Computed values

- free-standing TiO$_2$(110) thin film (rutile, P42/mnm, 6 cation layers), 2×1 in-plane supercell, bare slab, 1 Ta replacing Ti plus 1 N replacing O in a 38 Å² cell, dopants one cation layer below the surface: r2SCAN on r2SCAN+rVV10 geometries (remark: the same calculation in r2SCAN+rVV10 missed its lab check) E$_{seg}$, energy with the dopant at the segregated site minus that with it at the film center -0.113 eV per Ta